ilmenite-type NiMnO3 | a learned potential, on slabs that it relaxed and DFT didn't | ⟨γ⟩_Wulff (MLIP-relaxed slabs, not DFT-relaxed): 1.53 J/m^2 | Wulff area fraction of the main facet family from slabs relaxed with a machine-learning potential but not with DFT: 41 % | equilibrium crystal shape (ECS) flatness (slabs relaxed by ML potential, not DFT): 1.43 | equilibrium crystal shape (ECS) elongation from MLFF-relaxed slabs without DFT relaxation: 1 | Wulff shape sphericity (MLIP-relaxed slabs, no DFT relaxation): 0.92